DFT results

At the rev-vdW-DF2 level, ordered WGe0.2Si1.8 (space group Fmm2) (remark: doubtful: it includes the strain energy of another functional's geometry) shows an E_form of -0.2 eV/atom.
According to DFT (PBEsol), LiTa3 (space group Pm-3n) has an E_form of 0.5 eV/atom.
At the DFT (r2SCAN) level, ordered GaP0.25As0.75 (space group Pmm2) (remark: doubtful: it includes the strain energy of another functional's geometry) shows an E_form of -0.5 eV/atom.
According to rev-vdW-DF2, BiMn2P2 (space group P63/mmc) has an E_form of 0.1 eV/atom.
According to DFT (PBEsol), Ni4MoTi (space group F-43m) has an E_form of -0.2 eV/atom.
At the PET-OMAD-S (machine-learned potential) level, Zn6S3SeTe2 (space group P3m1) shows an E_form of -0.6 eV/atom.
According to MACE-MPA-0 (machine-learned potential), PbTaO3 (space group Pm-3m) has an E_form of -2.2 eV/atom.
At the DFT (r2SCAN) level, La2TiFeO6 (space group Fm-3m) shows an E_form of -3.2 eV/atom.